ordered Mg0.5Zn0.5O in C2/c was studied in PBEsol, where its cell volume per atom equals 10 A^3/atom.
Within PBEsol, N7Sc5Y2 in R-3m is found to have a cell volume per atom of 12 A^3/atom.